Computed values

HSE06 on r2SCAN geometries run on amorphous phase of InGaZnO4 (3 K/ps quench), Zn atom (neighbours O at 1.93, 1.95 and 2.03 Å; H at 1.65 Å; nearest metal Zn at 2.54 Å; 1.65 Å from the defect) at an O vacancy holding two H (charge 0; as two H on metals; the missing O was bonded to 1 In, 1 Ga and 1 Zn; nearest metals Zn at 2.1 Å, In at 2.1 Å, Zn at 2.7 Å, Ga at 3.0 Å and Ga at 3.1 Å) (remark: such values missed their lab check; a learned potential made the glass) finished: ⁶⁷Zn NMR quadrupolar coupling parameter C_Q = -14.6 MHz, ηQ = 0.72
HSE06 on r2SCAN geometries run on amorphous In-Ga-Zn-O (In:Ga:Zn = 1:3:6), Zn atom (bonded to 5 O; to 4 O without the defect; 2.52 Å from the defect) at interstitial H (charge -1; as a hydroxyl; nearest metals Ga at 2.3 Å, Zn at 2.4 Å, Zn at 2.5 Å, Zn at 2.6 Å and Zn at 2.6 Å) (remark: such values missed their lab check; a learned potential made the glass; metals trap two of the electrons, and in HSE06 such forms are almost never as stable as charge +1; includes a lasting rearrangement of the glass) finished: ⁶⁷Zn NMR quadrupolar coupling parameter C_Q = 13.1 MHz